Compound, Space group, System, Theory, Substitution energy [eV]
TiPdGe, P31m, "Ti-site Ta, 1 in every 9 substituted", HSE06, 0.83